Calculated properties

crystal; symmetry; case; theory; remark; result
In7GaAsSb7; Cm; S_Sb center (site 1 of 7), site fraction 1/21; r2SCAN; doubtful; substitution energy -0.39 eV
H6PNO4; I-42d; Si substituting for P, 1 in 4; rSCAN; doubtful: it includes the strain energy of another functional's geometry; substitution energy 1.23 eV
SrZn2; P63/mmc; Mg_Zn center (6-fold site), site fraction 1/24; HSE12; -; density of states N(E) averaged over approximately EF ± 0.4 eV 0.409 states/eV per atom
Sr2RuGa; R3m; neutral Ga-on-Ru antisite, 28-atom cell, from the pure elements; PBEsol; -; formation energy E_f -0.82 eV